Simulation summary

Crystal, System, Theory, Remark, Result
amorphous In-Ga-O with In:Ga = 1:2, "Ga atom (bonded to 4 O; to 6 O without the defect; 2.28 Å from the defect) at an O vacancy holding two H (charge 0; as two H on metals; the missing O was bonded to 3 Ga; nearest metals Ga at 1.9 Å, Ga at 2.3 Å, Ga at 2.7 Å, Ga at 3.0 Å and Ga at 3.3 Å)", LAK on r²SCAN geometries, such values missed their lab check; a learned potential made the glass; includes a lasting rearrangement of the glass, quadrupole coupling C_Q of ⁷¹Ga 23.6 MHz
amorphous Ga-Zn oxide (Ga:Zn = 2:1), "Ga atom (bonded to 4 O; 3.94 Å from the defect) at interstitial H (charge -1; as a hydroxyl; nearest metals Ga at 2.5 Å, Zn at 2.5 Å, Zn at 2.5 Å, Zn at 2.6 Å and Ga at 2.7 Å)", DFT (r2SCAN), such values missed their lab check; a learned potential made the glass; metals trap two of the electrons; includes a lasting rearrangement of the glass, quadrupole coupling C_Q of ⁷¹Ga -22.4 MHz; field-gradient asymmetry η 0.47